DFT results

HCl adsorbate on Si–H-functionalized α-cristobalite SiO<sub>2</sub>(101) (Si–H: 4.9 nm⁻²), not dissociated, surface concentration 0.61E14 cm-2
functional: rev-vdW-DF2//r2SCAN+rVV10
remark: not checked against measurements
adsorbate binding energy E<sub>b</sub> (more negative = stronger binding): -0.23 eV

N2O adsorbed on bare α-Al2O3(0001), coverage 0.73 per nm², intact
functional: rev-vdW-DF2//r2SCAN+rVV10
adsorbate binding energy E<sub>b</sub> (more negative = stronger binding): -0.58 eV

HF on Si(111) whose top Si atoms each carry one Cl, not dissociated, surface concentration 0.87E14 cm-2
functional: ωB97M-V//r2SCAN+rVV10
remark: not checked against measurements
adsorbate binding energy E<sub>b</sub> (more negative = stronger binding): -0.14 eV